Calculated properties

compound & symmetry & case & theory & cell volume per atom [A^3/atom] \\
\hline
Ni2CuAl & I4/mmm & - & mBEEF & 11.1 \\
cubic SnCa2 & - & +1% uniaxial strain parallel to [001] & DFT (r2SCAN) & 36.1 \\